Calculated properties

Within PBEsol, ordered In0.2Ga0.2Al0.6Sb [R3m] (R3m order with 29% unlike pairs) is found to have a theoretical band gap of 0.17 eV. Fe1 Ge1 Mn1 [Pmmn] (+2.4% biaxial strain in the (001) plane, other dimensions held) was studied in SCAN+rVV10, where its theoretical band gap equals 0.00 eV. Within PBEsol, Cs1 I6 Tc1 [R-3m] is found to have a theoretical band gap of 0.00 eV. Cu1 Ge2 Mg4 Pd1 [P-6m2] was studied in PBEsol, where its theoretical band gap equals 0.00 eV.